When BaSrSnBiO6 (space group F-43m, cubic) is calculated with AM05, the density of states N(E) averaged over approximately EF ± 0.4 eV is 0.107 states/eV per atom.

We ran LDA on a neutral Co_{Si} center (site 2 of 3) in Ca2CoPt3Si4 (space group P-4m2, tetragonal) (30-atom simulation cell) and found that its density of states N(E) averaged over approximately EF ± 0.4 eV is 0.614 states/eV per atom, its degree of spin polarisation around EF is -7.66 % and its largest single-site spin moment (m_max) is 1.265 Bohr magnetons.

When a neutral V_{Ti} center (3-fold site) in Ti4SnN2O (space group P-6m2, hexagonal) (32-atom simulation cell) is calculated with LDA, the density of states N(E) averaged over approximately EF ± 0.4 eV is 0.495 states/eV per atom.

We ran rVV10 on a Te_{Se} center (site 2 of 4) in TiHf2TaSe8 (space group P2/m, monoclinic) (substituted fraction x = 1/16) and found that its density of states N(E) averaged over approximately EF ± 0.4 eV is 0.392 states/eV per atom.

We ran HISS on a Ga_{Si} center in Co3Si (space group I4/mcm, tetragonal) (substituted fraction x = 1/8) (remark: doubtful: the cells may be in different spin or electronic states, so their differences needn't come from the stated change) and found that its density of states N(E) averaged over approximately EF ± 0.4 eV is 0.154 states/eV per atom, its degree of spin polarisation around EF is 34.86 %, its net spin magnetization integrated over the cell is 38.39 Bohr magnetons and its largest single-site spin moment (m_max) is 1.781 Bohr magnetons.

When a Cu_{Ni} center (4-fold site) in La2RuNi3Si4 (space group P-4m2, tetragonal) (doped with 8.33% copper) is calculated with PBEsol, the density of states N(E) averaged over approximately EF ± 0.4 eV is 0.522 states/eV per atom.

When a Li_{Ga} center in SrMgZnGa2 (space group I-4m2, tetragonal) (substituted fraction x = 1/10) is calculated with PBEsol, the density of states N(E) averaged over approximately EF ± 0.4 eV is 0.463 states/eV per atom.

We ran LDA on an Ag_{Mg} center in AlB2-type MgB2 (substituted fraction x = 1/24) and found that its density of states N(E) averaged over approximately EF ± 0.4 eV is 0.217 states/eV per atom.

When a neutral In vacancy (next to 6 As) in In6As5Sb (space group P-1) (24-atom cell) is calculated with r2SCAN, the density of states N(E) averaged over approximately EF ± 0.4 eV is 0.521 states/eV per atom.

When In2PSb (space group Amm2) is calculated with HSE06, the density of states N(E) averaged over approximately EF ± 0.4 eV is 0.328 states/eV per atom.

When a neutral B_{i} center in CaLa3Pd12 (space group P4/mmm, tetragonal) (32-atom simulation cell) is calculated with PBEsol, the density of states N(E) averaged over approximately EF ± 0.4 eV is 0.337 states/eV per atom.

When Sc3GeS2 (space group P-3m1, trigonal) is calculated with LDA, the density of states N(E) averaged over approximately EF ± 0.4 eV is 0.452 states/eV per atom.

We ran HSE06 on a neutral V_{Al} center (site 1 of 3) in CoPtNi3Al3 (space group P4mm, tetragonal) (32-atom simulation cell) and found that its density of states N(E) averaged over approximately EF ± 0.4 eV is 0.389 states/eV per atom.

When Ni3PdPt4Sn4 (space group Cm, monoclinic) is calculated with r2SCAN, the density of states N(E) averaged over approximately EF ± 0.4 eV is 0.439 states/eV per atom.

We ran HSE06 on a Si_{In} center in Mg4In3 (space group P63/m, hexagonal) (doped with 16.7% silicon) and found that its density of states N(E) averaged over approximately EF ± 0.4 eV is 0.371 states/eV per atom.

We ran HSE06 on a Se_{Te} center (site 1 of 2) in La8PtAs3Te4 (space group R-3m, rhombohedral) (substituted fraction x = 1/8) and found that its density of states N(E) averaged over approximately EF ± 0.4 eV is 0.492 states/eV per atom.